DFT results

Q: What does DFT (r2SCAN) give for Ba$_2$CuO$_4$ (No. 139)?
A: The bulk modulus is 99 GPa.

Task: estimate the DFT (r2SCAN) result for the 119Sn Mössbauer spectrum of Sr2Rh4Ga3Sn (P-4m2).
Answer: δ$_{IS}$ (Sn, rel. to CaSnO$_3$ or SnO$_2$) 1.77 mm/s, nuclear quadrupole splitting of Sn 0.62 mm/s, principal component of the electric field gradient at the tin site -7.45 ×10²¹ V/m² and EFG asymmetry (Sn) 0.00

Task: estimate the DFT (r2SCAN) result for TiO(SeO$_4$) (No. 15).
Answer: pressure coefficient of the band gap dE_g/dP 21.8 meV/GPa, calculated band gap volume deformation potential -1.06 eV, calculated rate of change of the minimum vertical gap with the natural logarithm of volume -0.91 eV and bulk modulus B 48.6 GPa

Q: What does r²SCAN+rVV10 give for CoTiTe$_2$ (No. 64)?
A: The DOS at E$_F$ with SOC is 0.20 per eV per atom.

Task: estimate the DFT (r2SCAN) result for Ag$_2$Au$_4$In (No. 139).
Answer: mean Bader atomic volume of silver 15.8 Å3, mean Bader atomic volume of gold 20.8 Å3 and mean Bader atomic volume of indium 19.3 Å3

Task: estimate the DFT (r2SCAN) result for TiCrAs (No. 62).
Answer: ρλ product along the least favorable axis 70.0 ×10⁻¹⁶ Ω m²

Q: What does r²SCAN+U give for Mg$_2$Mn$_3$O$_8$ (No. 12)?
A: The bulk modulus is 140 GPa.

Q: What does DFT (r2SCAN) give for SrLaCuS3 (Cmcm)?
A: The unsigned quadrupole coupling constant (QCC) of La is 23.9 MHz, the max. NQR freq. (La) is 5.11 MHz, the principal component of the electric field gradient at the copper site is -1.49 ×10²¹ V/m², the EFG asymmetry (Cu) is 0.40, the unsigned quadrupole coupling constant (QCC) of Cu is 7.93 MHz and the max. NQR freq. (Cu) is 4.07 MHz.